At the LDA level, tetragonal Mn4Fe2Pd2CoNi3 (space group #107) shows an electronic DOS in a window of about ±0.4 eV centered on the Fermi energy of 1.033 states/eV per atom, a spin polarisation near the Fermi level of -20.56 % and a largest atomic spin magnetic moment of 3.431 Bohr magnetons.
At the r2SCAN level, tetragonal WOs2Ni (space group #123) shows a heat of formation of 0.03 eV atom⁻¹.